1. Cs2C14Te3 [P1]: r2SCAN+rVV10 incompressibility 56 GPa
2. LiGeO2F [P21/m]: r2SCAN+rVV10 incompressibility 159 GPa